Computed values

With PBEsol, we obtain for YHfFe4 (space group F-43m, No. 216) (ferromagnetic) a lattice parameter a of 7.000 Å, a density ρ of 9.503 g cm⁻³ and a ⟨dNN⟩ of 2.609 Å.

With PBE, we obtain for HfZrAs2P2 (space group Pm, No. 6) a formation enthalpy of -0.87 eV atom⁻¹.